Relaxed structures from a DFT study of these cases:
- HfCl4 adsorbed on a full inhibitor layer of aniline (bound by aniline + OH* → C6H6N* + H2O; 4.6 per nm²) on hydroxylated monoclinic HfO2(-111), with 2.3 terminal OH and 2.3 bridging OH per nm²
- the reaction [C6H6N]* + HfCl4 → Cl* + [C6H6N]HfCl3 at a full inhibitor layer of aniline (bound by aniline + OH* → C6H6N* + H2O; 4.6 per nm²) on hydroxylated monoclinic HfO2(-111), with 2.3 terminal OH and 2.3 bridging OH per nm²
- HfCl4 adsorbed on a full inhibitor layer of aniline (bound by aniline + OH* → C6H6N* + H2O; 4.6 per nm²), less one molecule per cell, on hydroxylated monoclinic HfO2(-111), with 2.3 terminal OH and 2.3 bridging OH per nm²
- the reaction [C6H6N]* + HfCl4 → Cl* + [C6H6N]HfCl3 at a full inhibitor layer of aniline (bound by aniline + OH* → C6H6N* + H2O; 4.6 per nm²), less one molecule per cell, on hydroxylated monoclinic HfO2(-111), with 2.3 terminal OH and 2.3 bridging OH per nm²
- the reaction O-H* + HfCl4 → O-HfCl3* + HCl at a full inhibitor layer of aniline (bound by aniline + OH* → C6H6N* + H2O; 4.6 per nm²), less one molecule per cell, on hydroxylated monoclinic HfO2(-111), with 2.3 terminal OH and 2.3 bridging OH per nm²

They can include metastable forms and reference structures, such as a clean host or a free molecule. Learned potentials proposed many of the starting structures, and made any amorphous part.

A slab (C36Cl4H42Hf37N6O72), relaxed in r2SCAN+rVV10 with the first 45 atoms held:
197
Lattice="11.8704 0 0 -4.9449 11.0328 0 0 0 32.5" pbc="T T F"
H 5.751 0.775 6.004
H 0.148 4.439 6
H 6.411 8.122 6.001
O 6.536 0.742 6.556
O 0.933 4.409 6.553
O 7.196 8.091 6.554
H 7.313 2.317 6.789
H 1.708 5.995 6.787
H -3.897 9.674 6.787
O 7.827 3.063 7.194
O 2.221 6.74 7.193
O -3.384 10.418 7.194
O 10.59 0.437 7.717
O 4.985 4.115 7.717
O -0.62 7.793 7.717
O 4.18 0.523 7.891
O -1.425 4.201 7.891
O 4.84 7.878 7.891
O 1.743 1.992 8.309
Hf 9.5 2.307 8.263
O 8.008 5.67 8.308
Hf 3.895 5.984 8.263
O 2.403 9.348 8.307
Hf -1.71 9.662 8.263
Hf 6.26 0.164 8.485
O 8.253 0.694 8.528
Hf 3.756 2.563 8.468
Hf 0.655 3.841 8.484
O 2.648 4.372 8.528
Hf -1.849 6.241 8.467
Hf 6.92 7.519 8.484
O -2.957 8.05 8.527
Hf 4.416 9.918 8.467
Hf 0.508 0.409 8.787
Hf 6.774 4.087 8.787
Hf 1.168 7.764 8.787
O 5.817 2.115 9.188
O 0.213 5.793 9.187
O 6.478 9.47 9.187
O -0.555 2.245 9.378
O 5.71 5.923 9.378
O 0.105 9.6 9.378
O 8.502 3.201 9.729
O 2.897 6.879 9.728
O -2.708 10.556 9.728
O 3.704 2.786 10.434
O -1.901 6.465 10.435
O 4.365 10.142 10.434
O 6.619 0.152 10.785
O 1.014 3.829 10.786
O 7.28 7.506 10.786
O 0.204 0.302 10.942
O 6.469 3.98 10.942
O 0.863 7.657 10.942
Hf 5.493 1.978 11.293
Hf -0.114 5.656 11.294
Hf 6.154 9.333 11.293
Hf -0.263 2.285 11.547
Hf 6.002 5.963 11.549
Hf 0.397 9.641 11.548
O 4.22 0.412 11.585
O -1.385 4.089 11.586
O 4.881 7.767 11.584
O 9.638 1.679 11.714
Hf 8.511 3.495 11.748
O 4.033 5.357 11.713
Hf 2.907 7.173 11.746
O -1.572 9.033 11.715
Hf -2.699 10.848 11.748
Hf 8.36 0.119 12
Hf 2.754 3.796 11.999
Hf -2.85 7.473 12.003
O 1.775 1.798 12.342
O 8.04 5.477 12.344
O 2.435 9.156 12.34
O 7.236 1.951 12.499
O 1.632 5.629 12.498
O -3.974 9.305 12.5
O 4.533 2.956 12.859
O -1.075 6.629 12.863
O 5.193 10.309 12.861
O -0.223 2.635 13.576
O 6.042 6.313 13.579
O 0.437 9.994 13.576
O 8.811 3.537 13.906
O 3.213 7.217 13.902
O -2.398 10.893 13.907
O 2.421 3.673 14.113
O -3.182 7.35 14.12
O 3.083 11.029 14.114
Hf 1.487 1.685 14.49
Hf 7.751 5.362 14.493
Hf 2.148 9.042 14.488
Hf 7.629 1.973 14.814
Hf 4.501 3.21 14.819
Hf 2.029 5.655 14.801
Hf -1.104 6.885 14.826
Hf -3.578 9.328 14.818
Hf 5.161 10.564 14.821
O 0.24 0.129 14.91
O 5.659 1.4 14.858
O 6.505 3.805 14.917
O 0.058 5.075 14.864
O 0.9 7.486 14.893
O 6.322 8.752 14.863
Hf -1.252 3.498 15.033
Hf 5.014 7.176 15.038
Hf -0.591 10.854 15.034
O 9.709 1.555 15.334
O 4.104 5.232 15.332
O -1.498 8.91 15.338
O 3.265 1.654 15.544
O -2.339 5.325 15.544
O 3.926 9.007 15.543
N 0.407 2.72 16.279
N 6.677 6.396 16.282
N 1.078 10.082 16.272
H 1.006 3.537 16.441
H 7.274 7.216 16.443
H 1.677 10.902 16.426
N 7.601 1.799 16.94
N 2.006 5.527 16.931
N -3.605 9.17 16.945
H 5.359 3.247 17.021
H -0.163 7.066 16.975
H 6.043 10.632 16.996
H 8.492 1.467 17.293
H 2.88 5.17 17.303
H -2.715 8.846 17.309
C 0.22 2.134 17.575
C 6.487 5.819 17.582
C 0.886 9.517 17.576
H 2.184 1.291 17.679
H 8.427 4.92 17.673
C -0.147 6.302 17.749
H 2.826 8.62 17.677
C 5.454 2.528 17.832
H 10.1 2.932 17.822
H 4.519 6.667 17.841
C 6.109 9.902 17.8
H -1.082 10.369 17.823
C 1.042 5.572 17.917
C 6.671 1.844 17.964
C 7.321 9.213 17.956
C 1.252 1.446 18.21
C 7.504 5.102 18.21
C 1.902 8.804 18.211
C -0.971 2.345 18.273
C 5.306 6.06 18.288
C -0.297 9.764 18.275
H -2.075 6.809 18.506
H 4.197 10.405 18.598
H 3.566 3.041 18.68
C -1.167 6.246 18.68
C 4.491 2.499 18.827
C 5.12 9.865 18.768
C 1.197 4.884 19.135
C 6.906 1.211 19.2
C 7.527 8.575 19.194
H 2.122 4.348 19.321
H 7.853 0.707 19.358
H -3.4 8.072 19.376
C 1.103 1 19.518
C 7.349 4.658 19.518
C 1.742 8.366 19.52
C 10.747 1.891 19.575
C 5.15 5.611 19.591
C -0.461 9.316 19.578
C -1.03 5.488 19.835
H 1.921 0.472 19.995
C 4.72 1.823 20.018
H 8.149 4.097 19.988
H 2.544 7.815 19.998
C 5.319 9.181 19.959
H 9.821 2.084 20.105
C 0.178 4.837 20.07
H 4.23 5.825 20.125
H -1.382 9.531 20.108
C -0.082 1.221 20.207
C 5.954 1.207 20.205
C 6.177 4.913 20.216
C 0.564 8.62 20.208
C 6.549 8.565 20.173
H -1.862 5.402 20.523
H 4.546 9.161 20.718
H 3.968 1.811 20.797
H 0.318 4.25 20.97
H 6.172 0.695 21.136
H 6.742 8.048 21.106
H -0.201 0.864 21.223
H 6.056 4.555 21.231
H 0.441 8.273 21.226
Cl -2.469 7.801 22.405
Cl 9.676 4.003 22.92
Cl 0.872 6.235 23.366
Hf -1.421 6.089 23.54
Cl -1.941 6.354 25.763

A slab (C36Cl4H42Hf37N6O72), relaxed in r2SCAN+rVV10 with the first 45 atoms held:
197
Lattice="11.8704 0 0 -4.9449 11.0328 0 0 0 32.5" pbc="T T F"
H 5.751 0.775 6.004
H 0.148 4.439 6
H 6.411 8.122 6.001
O 6.536 0.742 6.556
O 0.933 4.409 6.553
O 7.196 8.091 6.554
H 7.313 2.317 6.789
H 1.708 5.995 6.787
H -3.897 9.674 6.787
O 7.827 3.063 7.194
O 2.221 6.74 7.193
O -3.384 10.418 7.194
O 10.59 0.437 7.717
O 4.985 4.115 7.717
O -0.62 7.793 7.717
O 4.18 0.523 7.891
O -1.425 4.201 7.891
O 4.84 7.878 7.891
O 1.743 1.992 8.309
Hf 9.5 2.307 8.263
O 8.008 5.67 8.308
Hf 3.895 5.984 8.263
O 2.403 9.348 8.307
Hf -1.71 9.662 8.263
Hf 6.26 0.164 8.485
O 8.253 0.694 8.528
Hf 3.756 2.563 8.468
Hf 0.655 3.841 8.484
O 2.648 4.372 8.528
Hf -1.849 6.241 8.467
Hf 6.92 7.519 8.484
O -2.957 8.05 8.527
Hf 4.416 9.918 8.467
Hf 0.508 0.409 8.787
Hf 6.774 4.087 8.787
Hf 1.168 7.764 8.787
O 5.817 2.115 9.188
O 0.213 5.793 9.187
O 6.478 9.47 9.187
O -0.555 2.245 9.378
O 5.71 5.923 9.378
O 0.105 9.6 9.378
O 8.502 3.201 9.729
O 2.897 6.879 9.728
O -2.708 10.556 9.728
O 3.704 2.785 10.435
O -1.901 6.463 10.435
O 4.364 10.139 10.434
O 6.619 0.151 10.784
O 1.014 3.828 10.785
O 7.28 7.506 10.785
O 0.203 0.301 10.941
O 6.469 3.979 10.942
O 0.863 7.656 10.941
Hf 5.492 1.977 11.292
Hf -0.113 5.655 11.292
Hf 6.154 9.332 11.291
Hf -0.263 2.284 11.547
Hf 6.002 5.962 11.549
Hf 0.396 9.639 11.548
O 4.221 0.411 11.589
O -1.384 4.089 11.589
O 4.881 7.766 11.588
O 9.637 1.679 11.712
Hf 8.511 3.494 11.748
O 4.032 5.356 11.713
Hf 2.906 7.171 11.748
O -1.573 9.033 11.713
Hf -2.699 10.848 11.749
Hf 8.358 0.119 11.998
Hf 2.753 3.796 12
Hf -2.852 7.474 12.001
O 1.775 1.797 12.341
O 8.039 5.476 12.342
O 2.434 9.153 12.341
O 7.235 1.951 12.499
O 1.631 5.628 12.5
O -3.975 9.305 12.501
O 4.535 2.958 12.858
O -1.071 6.635 12.859
O 5.196 10.314 12.856
O -0.224 2.628 13.576
O 6.042 6.309 13.578
O 0.436 9.985 13.578
O 8.809 3.537 13.907
O 3.206 7.215 13.908
O -2.402 10.89 13.91
O 2.421 3.669 14.111
O -3.184 7.348 14.114
O 3.081 11.026 14.108
Hf 1.486 1.681 14.492
Hf 7.751 5.36 14.493
Hf 2.146 9.038 14.49
Hf 7.627 1.968 14.813
Hf 4.501 3.21 14.815
Hf 2.024 5.647 14.813
Hf -1.103 6.888 14.816
Hf -3.584 9.323 14.822
Hf 5.162 10.568 14.811
O 0.24 0.122 14.93
O 5.659 1.393 14.859
O 6.504 3.8 14.924
O 0.056 5.071 14.859
O 0.9 7.479 14.922
O 6.321 8.749 14.864
Hf -1.252 3.495 15.033
Hf 5.013 7.171 15.038
Hf -0.593 10.849 15.037
O 9.712 1.552 15.324
O 4.108 5.23 15.326
O -1.497 8.907 15.331
O 3.267 1.654 15.542
O -2.337 5.331 15.541
O 3.93 9.013 15.54
N 0.406 2.709 16.275
N 6.67 6.387 16.283
N 1.067 10.07 16.28
H 1.008 3.524 16.446
H 1.667 10.887 16.444
H 7.271 7.204 16.45
N 7.617 1.769 16.935
N 2.017 5.46 16.937
N -3.587 9.12 16.947
H 5.315 3.125 17.067
H -0.285 6.813 17.064
H 5.951 10.423 17.085
H 8.52 1.447 17.268
H 2.92 5.141 17.272
H -2.677 8.807 17.269
H 2.19 1.249 17.629
C 0.229 2.102 17.562
H 8.456 4.905 17.612
C 6.505 5.781 17.573
H 2.88 8.62 17.597
C 0.912 9.458 17.568
H 10.115 2.903 17.844
C 5.467 2.421 17.881
C -0.141 6.099 17.871
H 4.533 6.601 17.884
C 6.135 9.745 17.914
H -1.069 10.248 17.89
C 6.709 1.778 17.978
C 1.103 5.462 17.974
C 7.39 9.127 18.002
C 1.264 1.398 18.173
C 7.541 5.064 18.169
C 1.962 8.754 18.156
C -0.954 2.306 18.277
C 5.335 5.997 18.306
C -0.259 9.649 18.303
H 3.579 2.852 18.776
H -2.043 6.504 18.75
H 4.251 10.155 18.826
C 4.529 2.349 18.898
C -1.089 6.008 18.877
C 5.211 9.67 18.943
C 6.992 1.135 19.199
C 1.382 4.816 19.195
C 7.699 8.505 19.229
H 7.959 0.662 19.323
H 2.354 4.354 19.328
H -3.194 8.051 19.35
C 1.13 0.931 19.475
C 7.419 4.596 19.472
C 1.848 8.264 19.45
C 10.779 1.831 19.573
C 5.212 5.522 19.604
C -0.376 9.15 19.593
H 1.952 0.392 19.933
H 8.241 4.045 19.916
H 2.679 7.721 19.888
C -0.817 5.314 20.048
C 4.81 1.669 20.076
H 9.86 2.018 20.117
C 5.517 9.008 20.125
H -1.295 9.316 20.145
C -0.046 1.146 20.181
C 6.066 1.087 20.226
C 0.444 4.747 20.21
C 6.258 4.824 20.196
H 4.302 5.717 20.161
C 0.678 8.454 20.174
C 6.784 8.451 20.266
H -1.564 5.24 20.828
H 4.076 1.622 20.871
H 4.792 8.953 20.928
H 6.32 0.569 21.144
H 0.692 4.222 21.125
H -0.157 0.768 21.189
H 6.16 4.448 21.207
H 7.058 7.942 21.184
H 0.584 8.044 21.171
Cl -2.085 7.637 22.633
Cl 2.218 0.298 22.927
Cl 0.7 9.962 23.672
Hf -1.561 9.55 23.8
Cl -2.151 9.267 26.005

A slab (C36Cl4H42Hf37N6O72), relaxed in r2SCAN+rVV10 with the first 45 atoms held:
197
Lattice="11.8704 0 0 -4.9449 11.0328 0 0 0 32.5" pbc="T T F"
H 5.751 0.775 6.004
H 0.148 4.439 6
H 6.411 8.122 6.001
O 6.536 0.742 6.556
O 0.933 4.409 6.553
O 7.196 8.091 6.554
H 7.313 2.317 6.789
H 1.708 5.995 6.787
H -3.897 9.674 6.787
O 7.827 3.063 7.194
O 2.221 6.74 7.193
O -3.384 10.418 7.194
O 10.59 0.437 7.717
O 4.985 4.115 7.717
O -0.62 7.793 7.717
O 4.18 0.523 7.891
O -1.425 4.201 7.891
O 4.84 7.878 7.891
O 1.743 1.992 8.309
Hf 9.5 2.307 8.263
O 8.008 5.67 8.308
Hf 3.895 5.984 8.263
O 2.403 9.348 8.307
Hf -1.71 9.662 8.263
Hf 6.26 0.164 8.485
O 8.253 0.694 8.528
Hf 3.756 2.563 8.468
Hf 0.655 3.841 8.484
O 2.648 4.372 8.528
Hf -1.849 6.241 8.467
Hf 6.92 7.519 8.484
O -2.957 8.05 8.527
Hf 4.416 9.918 8.467
Hf 0.508 0.409 8.787
Hf 6.774 4.087 8.787
Hf 1.168 7.764 8.787
O 5.817 2.115 9.188
O 0.213 5.793 9.187
O 6.478 9.47 9.187
O -0.555 2.245 9.378
O 5.71 5.923 9.378
O 0.105 9.6 9.378
O 8.502 3.201 9.729
O 2.897 6.879 9.728
O -2.708 10.556 9.728
O 3.705 2.787 10.435
O -1.901 6.465 10.435
O 4.365 10.141 10.434
O 6.62 0.152 10.785
O 1.014 3.83 10.786
O 7.28 7.507 10.786
O 0.203 0.301 10.943
O 6.469 3.979 10.943
O 0.863 7.657 10.943
Hf 5.494 1.979 11.293
Hf -0.113 5.657 11.294
Hf 6.154 9.334 11.293
Hf -0.263 2.286 11.547
Hf 6.003 5.964 11.548
Hf 0.397 9.641 11.548
O 4.221 0.412 11.584
O -1.385 4.089 11.585
O 4.882 7.767 11.585
O 9.638 1.679 11.714
Hf 8.512 3.495 11.747
O 4.033 5.357 11.713
Hf 2.908 7.172 11.747
O -1.572 9.034 11.715
Hf -2.698 10.849 11.747
Hf 8.36 0.118 12
Hf 2.754 3.795 11.999
Hf -2.85 7.471 12.002
O 1.775 1.8 12.341
O 8.04 5.478 12.343
O 2.435 9.156 12.34
O 7.236 1.951 12.501
O 1.632 5.629 12.5
O -3.973 9.305 12.502
O 4.532 2.955 12.86
O -1.075 6.63 12.862
O 5.192 10.308 12.86
O -0.222 2.637 13.576
O 6.042 6.313 13.578
O 0.437 9.995 13.576
O 8.81 3.539 13.905
O 3.21 7.218 13.903
O -2.396 10.894 13.905
O 2.421 3.673 14.114
O -3.183 7.349 14.119
O 3.083 11.029 14.115
Hf 1.487 1.687 14.488
Hf 7.751 5.363 14.493
Hf 2.147 9.043 14.487
Hf 7.629 1.975 14.809
Hf 4.5 3.211 14.82
Hf 2.026 5.653 14.804
Hf -1.106 6.885 14.826
Hf -3.578 9.329 14.81
Hf 5.161 10.565 14.822
O 0.241 0.129 14.904
O 5.659 1.401 14.862
O 6.503 3.807 14.915
O 0.055 5.076 14.859
O 0.9 7.486 14.9
O 6.322 8.754 14.861
Hf -1.253 3.499 15.034
Hf 5.013 7.178 15.036
Hf -0.592 10.855 15.036
O 9.711 1.556 15.331
O 4.101 5.234 15.333
O -1.499 8.911 15.336
O 3.266 1.654 15.544
O -2.341 5.326 15.545
O 3.927 9.007 15.541
N 0.409 2.724 16.277
N 6.674 6.399 16.281
N 1.074 10.082 16.275
H 1.01 3.542 16.433
H 7.278 7.214 16.443
H 1.674 10.902 16.429
N 7.611 1.812 16.937
N 1.991 5.498 16.936
N -3.603 9.173 16.94
H 5.354 3.238 17.035
H -0.181 7.031 16.976
H 6.068 10.662 16.978
H 8.506 1.483 17.285
H 2.868 5.146 17.308
H -2.717 8.84 17.306
C 0.229 2.147 17.577
C 6.468 5.826 17.579
C 0.897 9.507 17.576
H 2.188 1.291 17.667
H 8.416 4.947 17.709
H 2.846 8.627 17.651
C 5.46 2.514 17.84
H 10.115 2.957 17.835
C -0.156 6.28 17.764
H 4.487 6.656 17.8
C 6.117 9.928 17.78
H -1.077 10.339 17.85
C 1.033 5.552 17.929
C 7.319 9.224 17.944
C 6.686 1.843 17.964
C 1.262 1.454 18.206
C 7.481 5.122 18.229
C 1.924 8.797 18.194
C -0.955 2.367 18.283
C 5.272 6.058 18.262
C -0.281 9.738 18.29
H -2.065 6.829 18.536
H 4.206 10.452 18.562
H 3.565 2.99 18.697
C -1.163 6.258 18.714
C 5.122 9.904 18.74
C 4.498 2.458 18.835
C 6.933 1.203 19.194
C 1.196 4.883 19.157
C 7.507 8.58 19.183
H 7.889 0.715 19.348
H 2.114 4.334 19.34
H -3.429 8.061 19.368
C 1.121 1.014 19.517
C 7.305 4.68 19.535
C 1.782 8.346 19.5
C 10.771 1.918 19.587
C 5.093 5.607 19.562
C -0.425 9.279 19.591
C -1.01 5.542 19.892
C 5.303 9.217 19.932
H 1.94 0.483 19.989
C 4.736 1.763 20.013
H 8.106 4.134 20.022
H 2.598 7.802 19.962
H 9.848 2.117 20.122
C 0.194 4.88 20.113
H 4.16 5.81 20.076
H -1.343 9.483 20.132
C -0.057 1.245 20.214
C 5.98 1.167 20.196
C 6.115 4.921 20.208
C 0.611 8.586 20.206
C 6.522 8.583 20.156
H -1.798 5.528 20.636
H 4.523 9.209 20.683
H 3.979 1.715 20.785
H 0.34 4.314 21.025
H 6.202 0.644 21.119
H 6.7 8.061 21.09
H -0.17 0.89 21.232
H 5.974 4.559 21.22
H 0.498 8.225 21.222
Cl 2.807 3.747 22.44
Cl 3.521 7.426 22.726
Hf 2.32 5.671 23.607
Cl 0.067 6.144 23.565
Cl 2.963 5.375 25.795

A slab (C36H42Hf36N6O72), relaxed in r2SCAN+rVV10 with the first 45 atoms held:
192
Lattice="11.8704 0 0 -4.9449 11.0328 0 0 0 30" pbc="T T F"
H 5.751 0.775 6.004
H 0.148 4.439 6
H 6.411 8.122 6.001
O 6.536 0.742 6.556
O 0.933 4.409 6.553
O 7.196 8.091 6.554
H 7.313 2.317 6.789
H 1.708 5.995 6.787
H -3.897 9.674 6.787
O 7.827 3.063 7.194
O 2.221 6.74 7.193
O -3.384 10.418 7.194
O 10.59 0.437 7.717
O 4.985 4.115 7.717
O -0.62 7.793 7.717
O 4.18 0.523 7.891
O -1.425 4.201 7.891
O 4.84 7.878 7.891
O 1.743 1.992 8.309
Hf 9.5 2.307 8.263
O 8.008 5.67 8.308
Hf 3.895 5.984 8.263
O 2.403 9.348 8.307
Hf -1.71 9.662 8.263
Hf 6.26 0.164 8.485
O 8.253 0.694 8.528
Hf 3.756 2.563 8.468
Hf 0.655 3.841 8.484
O 2.648 4.372 8.528
Hf -1.849 6.241 8.467
Hf 6.92 7.519 8.484
O -2.957 8.05 8.527
Hf 4.416 9.918 8.467
Hf 0.508 0.409 8.787
Hf 6.774 4.087 8.787
Hf 1.168 7.764 8.787
O 5.817 2.115 9.188
O 0.213 5.793 9.187
O 6.478 9.47 9.187
O -0.555 2.245 9.378
O 5.71 5.923 9.378
O 0.105 9.6 9.378
O 8.502 3.201 9.729
O 2.897 6.879 9.728
O -2.708 10.556 9.728
O 3.704 2.785 10.435
O -1.901 6.463 10.434
O 4.364 10.14 10.434
O 6.619 0.151 10.785
O 1.014 3.829 10.786
O 7.279 7.506 10.785
O 0.203 0.302 10.943
O 6.468 3.979 10.943
O 0.863 7.657 10.943
Hf 5.493 1.978 11.293
Hf -0.111 5.656 11.292
Hf 6.154 9.333 11.292
Hf -0.263 2.286 11.548
Hf 6.002 5.963 11.548
Hf 0.397 9.641 11.548
O 4.221 0.411 11.586
O -1.384 4.089 11.586
O 4.881 7.767 11.587
O 9.638 1.679 11.713
Hf 8.512 3.494 11.748
O 4.032 5.356 11.713
Hf 2.907 7.171 11.748
O -1.573 9.034 11.713
Hf -2.698 10.849 11.748
Hf 8.359 0.117 12
Hf 2.754 3.795 12
Hf -2.851 7.473 11.999
O 1.775 1.8 12.342
O 8.04 5.477 12.341
O 2.435 9.154 12.342
O 7.236 1.95 12.5
O 1.631 5.628 12.5
O -3.974 9.306 12.5
O 4.533 2.956 12.86
O -1.071 6.633 12.859
O 5.194 10.311 12.859
O -0.223 2.635 13.577
O 6.042 6.312 13.577
O 0.437 9.989 13.577
O 8.812 3.539 13.907
O 3.206 7.216 13.907
O -2.399 10.894 13.906
O 2.422 3.672 14.115
O -3.183 7.349 14.113
O 3.082 11.027 14.114
Hf 1.486 1.685 14.491
Hf 7.752 5.363 14.49
Hf 2.146 9.04 14.491
Hf 7.63 1.972 14.812
Hf 4.501 3.21 14.819
Hf 2.024 5.65 14.812
Hf -1.104 6.888 14.818
Hf -3.581 9.328 14.811
Hf 5.161 10.565 14.819
O 0.24 0.127 14.917
O 5.661 1.397 14.861
O 6.506 3.804 14.916
O 0.055 5.075 14.861
O 0.9 7.482 14.918
O 6.32 8.752 14.86
Hf -1.252 3.497 15.037
Hf 5.013 7.175 15.036
Hf -0.592 10.852 15.037
O 9.712 1.554 15.33
O 4.107 5.232 15.331
O -1.499 8.91 15.33
O 3.268 1.653 15.543
O -2.337 5.332 15.543
O 3.928 9.009 15.543
N 0.41 2.718 16.278
N 6.675 6.397 16.278
N 1.069 10.073 16.278
H 1.01 3.537 16.438
H 7.275 7.215 16.438
H 1.669 10.891 16.439
N 7.614 1.796 16.938
N 2.009 5.471 16.939
N -3.597 9.149 16.937
H 5.352 3.213 17.031
H -0.263 6.874 17.039
H 6.009 10.564 17.035
H 8.509 1.469 17.285
H 2.906 5.146 17.283
H -2.702 8.82 17.283
H 2.188 1.261 17.645
C 0.235 2.131 17.575
H 8.459 4.946 17.642
C 6.502 5.809 17.574
H 2.855 8.627 17.644
C 0.896 9.484 17.575
C 5.462 2.495 17.841
C 6.124 9.848 17.846
H 10.129 2.953 17.854
C -0.141 6.162 17.852
H 4.523 6.623 17.855
H -1.086 10.293 17.854
C 6.689 1.826 17.965
C 1.089 5.5 17.97
C 7.351 9.179 17.966
C 1.266 1.425 18.19
C 7.536 5.106 18.189
C 1.932 8.784 18.189
C -0.943 2.355 18.291
C 5.324 6.028 18.292
C -0.283 9.7 18.291
H 3.566 2.967 18.692
H -2.034 6.63 18.716
H 4.232 10.324 18.705
C 4.502 2.444 18.837
C 5.168 9.799 18.846
C -1.095 6.111 18.855
C 6.935 1.187 19.196
C 1.346 4.865 19.201
C 7.601 8.541 19.196
H 7.891 0.697 19.346
H 2.304 4.379 19.346
H -3.314 8.049 19.342
C 1.131 0.972 19.497
C 7.403 4.652 19.495
C 1.8 8.33 19.496
C 10.789 1.895 19.593
C 5.189 5.567 19.594
C -0.418 9.239 19.593
H 1.949 0.43 19.958
C 4.744 1.763 20.022
H 8.224 4.112 19.955
C -0.842 5.434 20.041
H 2.622 7.793 19.956
C 5.414 9.119 20.031
H 9.873 2.096 20.137
H 4.272 5.764 20.139
H -1.336 9.434 20.137
C -0.04 1.207 20.205
C 5.986 1.163 20.202
C 0.404 4.838 20.214
C 6.233 4.882 20.205
C 6.657 8.517 20.207
C 0.628 8.557 20.205
H 3.991 1.732 20.801
H -1.589 5.401 20.825
H 4.665 9.09 20.814
H 6.212 0.646 21.128
H 0.638 4.324 21.14
H 6.886 8.001 21.132
H -0.148 0.843 21.22
H 6.126 4.517 21.219
H 0.522 8.193 21.22
